First-principles data

r²SCAN gives Ir on Ga's site in zinc-blende GaAs [F-43m] (in its lowest form at each charge) (remark: the spin is unsure) a (0/-1) level relative to the valence band maximum of 0.69 eV, a rate of change with pressure of ET − EV for the (0/-1) level of 8 meV/GPa and a shift per unit pressure of the (0/-1) trap depth measured from the conduction band edge, EC − ET of 103 meV/GPa. DD-r2SCAN predicts that a vanadium dopant on a Zr site in monoclinic zirconia (total spin moment of 1 μB in the 0 charge state and 2 μB in the -1 charge state) has a (0/-1) level relative to the valence band maximum of 2.66 eV and a (0/-1) level's depth below the conduction band minimum of 3.35 eV. dielectric-dependent range-separated hybrid r2SCAN gives substitutional defect As_Se in an unsupported 1T-HfSe2 sheet one monolayer thick (remark: depends on the cell's size; one charge is never the lowest in HSE06 (negative U); such values missed their lab check) a (+1/0) level relative to the valence band maximum of 0.51 eV, a (+1/0) level's depth below the conduction band minimum of 1.54 eV and an ε(+1/0) − E_vac of -5.98 eV. r2SCAN with HSE06 band edges gives a Cr dopant on an Al site (Cr_{Al}) in ordered Ga0.25Al0.75P [P-43m] (alloy with ordered site occupancies) (remark: less sure for a partly filled d or f shell; this method missed its lab check) a (+1/0) level relative to the valence band maximum of 0.77 eV, a (+1/0) level's depth below the conduction band minimum of 1.54 eV, a (0/-1) level relative to the valence band maximum of 1.56 eV and a (0/-1) level's depth below the conduction band minimum of 0.75 eV. r2SCAN+rVV10 with HSE06 band edges predicts that Bi incorporated on the Al sublattice in Al2SbAs [P-4m2, No. 115] (alloy with an ordered atomic arrangement) (remark: spin-orbit coupling matters here, and is left out) has a (+1/0) level relative to the valence band maximum of 0.60 eV and a (+1/0) level's depth below the conduction band minimum of 0.73 eV. HSE predicts that La on Hf's site in HfO2 [Pca21] (net spin 2 μB at charge +1 and 1 μB at charge 0, in a metastable form at charge 0) (remark: the same atoms are lower as another defect; the host itself traps this carrier about as well) has a (+1/0) level relative to the valence band maximum of 0.62 eV and a (+1/0) level's depth below the conduction band minimum of 5.47 eV. dielectric-dependent range-separated hybrid r2SCAN predicts that complex of C_Te and an adjacent in-plane V_Te in a free-standing 2H-phase MoTe2 monolayer (remark: such values missed their lab check) has a (+1/0) level relative to the valence band maximum of 0.20 eV, a (+1/0) level's depth below the conduction band minimum of 1.70 eV, an ε(+1/0) − E_vac of -5.20 eV, a (0/-1) level relative to the valence band maximum of 1.14 eV, a (0/-1) level's depth below the conduction band minimum of 0.76 eV and an ε(0/-1) − E_vac of -4.26 eV. DD-RSH-CAM + a hydrogenic model with r2SCAN's band mass gives a S dopant on a P site (S_{P}) in ordered Ga0.75Al0.25P [P-43m] (alloy with ordered site occupancies) (remark: this method missed its lab check) a (+1/0) level relative to the valence band maximum of 2.33 eV and a (+1/0) level's depth below the conduction band minimum of 0.04 eV. G0W0@r2SCAN + r2SCAN relaxation energies gives interstitial Ru in Si2CN4 [Aea2] (remark: a lower state may be missing; less sure for a partly filled d or f shell; an unsure finite-size correction; the carriers may be the host's own; a charge may not be stable; the host's gap may be too narrow; not converged with the cell's size; not checked against measurements) a (-2/-3) level relative to the valence band maximum of 5.69 eV and a (-3/-4) level relative to the valence band maximum of 6.11 eV. HSE predicts that Pd in an interstitial position (Pd_{i}) in YAG (YAG) (remark: a lower state may be missing; less sure for a partly filled d or f shell; the carriers may be the host's own; a charge may not be stable; the host's gap may be too narrow; this method missed its lab check) has a (+4/+3) level relative to the valence band maximum of 0.49 eV and a (+4/+3) level's depth below the conduction band minimum of 5.80 eV. HSE gives Gd on Mo's site in 3R-MoS2 [R3m] (remark: the carriers may be the host's own; not checked against measurements; 4f levels left out) a (-1/-2) level relative to the valence band maximum of 0.63 eV and a (-1/-2) level's depth below the conduction band minimum of 0.67 eV. r2SCAN with HSE06 band edges gives a Zn dopant on a Dy site (Zn_{Dy}) in dysprosium oxide [Ia-3] (8a site, CN = 6 (O), d_avg = 2.28 Å) (remark: a lower state may be missing; a charge may not be stable; the host's gap may be too narrow; this method missed its lab check; 4f levels left out) a (-1/-3) level relative to the valence band maximum of 5.39 eV and a (-1/-3) level's depth below the conduction band minimum of 0.06 eV. r2SCAN with HSE06 band edges gives a Be dopant on a Ce site (Be_{Ce}) in fluorite ceria (remark: r2SCAN misplaces the host's 4f levels; the host's gap may be too narrow; the carriers probably lie mostly on the host's atoms) a (+2/-2) level relative to the valence band maximum of 1.62 eV and a (+2/-2) level's depth below the conduction band minimum of 2.01 eV. HISS gives O in an interstitial position next to a Si-on-C antisite defect (O_{i}–Si_{C}) in 4H-silicon carbide (quasi-cubic C site, spin moment 1 μB in charge state +1 and 0 μB in charge state 0) (remark: one charge is never the lowest (negative U); this method missed its lab check) a (+1/0) level relative to the valence band maximum of 1.34 eV and a (+1/0) level's depth below the conduction band minimum of 2.34 eV. r2SCAN with HSE06 band edges gives a Rh dopant on a Hf site (Rh_{Hf}) in ordered Hf0.5Zr0.5O2 [Cmmm] (remark: less sure for a partly filled d or f shell; the host's gap may be too narrow) a (+2/+1) level relative to the valence band maximum of 0.61 eV, a (+2/+1) level's depth below the conduction band minimum of 4.69 eV, a (+1/0) level relative to the valence band maximum of 1.27 eV, a (+1/0) level's depth below the conduction band minimum of 4.03 eV, a (0/-1) level relative to the valence band maximum of 1.89 eV and a (0/-1) level's depth below the conduction band minimum of 3.41 eV. G0W0@r2SCAN + r2SCAN relaxation energies predicts that Pt on Zn's site in Zn4SeS3 [P-43m] (an ordered alloy) (remark: spin-orbit coupling matters here, and is left out; less sure for a partly filled d or f shell; the host's gap may be too narrow; not converged with the cell's size; not checked against measurements) has a (-1/-2) level relative to the valence band maximum of 2.93 eV.